Computed values

According to PBEsol ΔSCF on r²SCAN+rVV10 geometries, a surface Ir atom (bonded to 9 Ir, and to Cl of the adsorbate; level with the adsorbate-free surface's top heavy atom; one of 4 alike) beside reacted SiCl4 (split into Cl3Si (on Ir) and Cl (on Ir)) on bare Ir(111) (coverage 0.98 per nm²) (remark: its lab check passed, but had no case like this; other products may be lower) has a core-level Ir 4f7/2 binding energy (from the Fermi level, calibrated to one measured line) of 60.47 eV and a core-level Ir 4f7/2 binding-energy shift (relative to the substrate's own line) of -0.34 eV.